| Compound | System | Method | Remark | Result |
|---|---|---|---|---|
| (001) facet of SnF4 | ligand transfer F* + GeCl4 → Cl* + GeFCl3, which hands Cl to a top Sn atom (originally bonded to 6 F), in-plane supercell area: 1.65 nm2 | transition-state theory on ωB97M-V//r²SCAN+rVV10 | r2SCAN+rVV10 missed its lab check on barriers | common logarithm of the reaction frequency per free site in s⁻¹ at 150 °C, gas supplied at 1 Torr -7.6; common logarithm of the reaction frequency per free site in s⁻¹ at 250 °C, gas supplied at 1 Torr -6.1; common logarithm of the reaction frequency per free site in s⁻¹ at 350 °C, gas supplied at 1 Torr -5.0; log10(k/s⁻¹) from the adsorbed state at 150 °C -0.3; log10(k/s⁻¹) from the adsorbed state at 250 °C 2.0; log10(k/s⁻¹) from the adsorbed state at 350 °C 3.5 |
| Ge(111):H (1 H per top Ge) | etch step (*Ge)2Ge(OH)2 + H2O(g) → (*Ge)Ge(OH)3 + *GeH (H2O breaking the Ge-Ge back bond; once the site has reacted with 1 H2O), lateral cell size: 1.25 nm² | transition-state theory on r²SCAN+rVV10 | this method missed its lab check on barriers | decadic logarithm of the barrier-crossing frequency per vacant site in s⁻¹ from the gas at 1 Torr and 25 °C -14.8; decadic logarithm of the barrier-crossing frequency per vacant site in s⁻¹ from the gas at 1 Torr and 250 °C -7.6; decadic logarithm of the barrier-crossing frequency per vacant site in s⁻¹ from the gas at 1 Torr and 600 °C -3.6; log10(k/s⁻¹) for barrier crossing from the adsorbed state at 25 °C -11.4; log10(k/s⁻¹) for barrier crossing from the adsorbed state at 250 °C -1.2; log10(k/s⁻¹) for barrier crossing from the adsorbed state at 600 °C 4.3 |